Computed values

Ba2SrV2O8 (R-3m)
functional: PET-MAD-S 1.6 (machine-learned potential)
bulk modulus: 79 GPa

AlAsSiSe (P3m1)
functional: optB88-vdW
bulk modulus: 33 GPa